Task: estimate the r2SCAN+rVV10 result for the etch step (*N)2SiF2 + Cl(g) → (*N)SiClF2 + *N• (Cl• breaking the Si-N back bond, from the Si side; once the site has reacted with 1 HF) on amorphous Si3N4 with 4.3 F and 4.3 NH per nm² (site with one Si atom initially bonded to two F (1.58, 1.58 Å) and two N (1.73, 1.74 Å), 1.16 nm² surface cell) (remark: one patch of a glass that a learned potential made; one site of one small amorphous model; the surface is metastable, as it has a lower form; without the halogen atom's spin-orbit coupling).
Answer: change in zero-point energy on adsorption, before reaction 0.02 eV

Q: What does r2SCAN+rVV10 give for the reaction In(CH3)3(g) → In(CH3)2* + CH3* (dissociative adsorption; In(CH3)2 goes to the P atom and CH3 to the In atom) at two bonded surface atoms (bare In and bare P) on clean InP(110) (1.47 nm² cell)?
A: The ΔZPE_ads (pre-reaction state) is 0.06 eV.

Q: What does r2SCAN+rVV10 give for the reaction O-H* + SiMeCl3 → O-SiMeCl2* + HCl (first ligand exchange) on (-111) surface of monoclinic HfO2, hydroxylated with 2.3 terminal and 2.3 bridging OH per nm² (simulation cell of area 1.31 nm²) (remark: that state lies past the path's highest saddle)?
A: The ΔZPE_ads (pre-reaction state) is 0.04 eV.

Task: estimate the r2SCAN+rVV10 result for the etch step Cl(g) → Cl (on its neighbour Si), with none of the surface's bonds parted (the first reaction of Cl• near the Si-Si back bond of (*GeCl)(*Si)2SiCl) on Cl-terminated Si0.5Ge0.5(100)-(2×1) surface with one Cl per dimer atom (near the site: one Si atom starts bonded to Si at 2.35, Ge at 2.38, Ge at 2.40, Ge at 2.40 Å, 1.22 nm² cell) (remark: one random arrangement of the alloy; without the halogen atom's spin-orbit coupling).
Answer: change in zero-point energy on adsorption, before reaction 0.01 eV

Task: estimate the r2SCAN+rVV10 result for the etch step (*Si)(*SiH)2Si• + HCl(g) → (*Si)(*SiH)2SiCl + H(g) (the dangling bond taking Cl from HCl) on Si(110):H (1 H per top Si) (in-plane cell area of 1.25 nm²).
Answer: vibrational zero-point correction to ΔE_ads of the unreacted molecule 0.01 eV and vibrational zero-point energy of the separated products relative to that of the separated reactants -0.14 eV

Q: What does r2SCAN+rVV10 give for the etch step (*Si)3CH + OH(g) → (*Si)3C• + H2O(g) (OH• taking H) on fully H-passivated 4H-SiC(000-1) surface, with one H bonded to every outermost C atom (cell area 0.98 nm²) (remark: on the hexagonally stacked one of this polytype's two terraces; the gas has taken charge in one state, which semilocal DFT tends to put too low)?
A: The change in zero-point energy on adsorption, before reaction is 0.03 eV.

Q: What does r2SCAN+rVV10 give for the reaction O-GeCl3* + Sb(SiMe3)3 → O-GeCl2(Sb(SiMe3)2)* + SiMe3Cl (ligand swap with a co-reactant; following O-H* + GeCl4 → O-GeCl3* + HCl; the grafted Ge is bonded to one O of the surface) on low-cristobalite SiO2(101) with 4.9 single silanol groups per square nanometre (surface supercell of 1.63 nm²) (remark: that state lies past the path's highest saddle)?
A: The zero-point vibrational contribution to ΔE_ads in the pre-reaction state is -0.01 eV.

Q: What does r2SCAN+rVV10 give for the etch step *GaCl + HCl(g) → *GaCl-Cl + H (on 1 As), where Cl is shared with Ga (HCl splitting its H-Cl bond; once the site has reacted with 1 HCl) on clean GaAs(110) (in-plane cell area of 1.35 nm²)?
A: The vibrational zero-point correction to ΔE_ads of the unreacted molecule is 0.02 eV and the ΔZPE of reaction, from isolated reactants to product is 0.06 eV.

Task: estimate the r2SCAN+rVV10 result for the reaction O-H* + SiMe(OMe)3 → O-SiMe(OMe)2* + MeOH (first ligand exchange) on hydroxylated α-Al2O3(0001), with 15.3 bridging OH per nm² (simulation cell of area 1.37 nm²).
Answer: ΔZPE_ads (pre-reaction state) 0.02 eV and vibrational zero-point energy of the separated products relative to the separated reactants -0.04 eV

Q: What does r2SCAN+rVV10 give for the reaction Ta(NMe2)5 → Ta(NMe2)4* + NMe2* (dissociative adsorption) on clean copper (111) surface (surface supercell of 0.88 nm²)?
A: The zero-point vibrational contribution to ΔE_ads in the pre-reaction state is -0.02 eV and the ΔZPE of reaction (separated reactants → product) is -0.02 eV.

Q: What does r2SCAN+rVV10 give for the ligand transfer F* + HBr → Br* + HF, which hands Br to a top Mg atom (originally bonded to 5 F) on MgF2(110) surface (cell area 1.58 nm²)?
A: The change in zero-point energy on adsorption, before reaction is 0.04 eV.

Q: What does r2SCAN+rVV10 give for the etch step (*Ge)2(*GeH)GeH + Br(g) → (*Ge)2(*GeH)Ge• + HBr(g) (Br• taking H) on Ge(100)-(2×1), with one H on each dimer atom (1.28 nm² cell) (remark: a state is metallic, and so sensitive to the k-mesh; the gas has taken charge in one state, which semilocal DFT tends to put too low; without the halogen atom's spin-orbit coupling)?
A: The vibrational zero-point correction to ΔE_ads of the unreacted molecule is 0.01 eV.